wurtzite ZnTe (space group P63mc) (-1.2% biaxial strain in the (10-10) plane) was studied in DFT (r2SCAN), where its energy relative to the unstrained structure equals 2.517 meV per atom and its avg. in-plane stress (+ = tension) equals -1.189 GPa.
BaMg2O3 (space group Immm) ((010) in-plane biaxial strain of -2.25%, no out-of-plane cell relaxation) was studied in DFT (r2SCAN), where its energy relative to the unstrained structure equals 12.70 meV per atom and its avg. in-plane stress (+ = tension) equals -6.877 GPa.